1. MnWV2 (space group P4/mmm, #123): DFT-r2SCAN absorptive part ε2 of the interband dielectric function averaged from 800 to 2500 nm 39
2. Ca6Ni2Sn (space group Immm): DFT-r2SCAN interband imaginary permittivity ε″ at 3 eV 7.9, interband imaginary permittivity ε″ at 5 eV 3.1
3. Cu4PtPd5 (space group P4/mmm, #123): DFT-r2SCAN calculated band gap 0.00 eV
4. AlZn5Sc2 (space group Amm2, #38): DFT-r2SCAN elastic modulus c44 37.9 GPa, elastic modulus c55 23.5 GPa, elastic modulus c66 64.9 GPa
5. NbCu6O8 (space group F222, #22): r2SCAN+U average Bader volume per Cu atom 14.0 Å³, average Bader volume per Nb atom 9.0 Å³, average Bader volume per O atom 11.6 Å³
6. FeY3 (space group Pnma, #62): DFT-r2SCAN net magnetization 0.00 μB/atom
7. AmO2(H2AsO4)2·H2O (space group C2/c): r2SCAN+rVV10 Js 0.17 T
8. Am2Ca3Sb3O14 (space group C2/m, #12): DFT-r2SCAN Js 0.44 T, spin polarization ratio at the Fermi level 100 %
9. Ho2SmLi3S6 (space group C2/m, #12): DFT-r2SCAN minimum Li–S interatomic distance 2.68 Å, minimum Ho–S interatomic distance 2.72 Å, minimum Sm–S interatomic distance 2.78 Å
10. CuTiSc (space group P4/nmm, #129): DFT-r2SCAN d ln M/d ln V -1.55, bulk modulus −V(∂P/∂V) 96.6 GPa
11. ZnNaKP2O7 (space group P21/c, #14): DFT-r2SCAN average volume per atom 14.1 A^3/atom
12. ordered Rb0.5Na0.5VO3 (space group C2/c, #15): DFT-r2SCAN convex hull distance ΔE_hull 0.0 meV per atom, atomization energy per atom 5.35 eV atom⁻¹, crystallographic density Dx 3.26 g/cm^3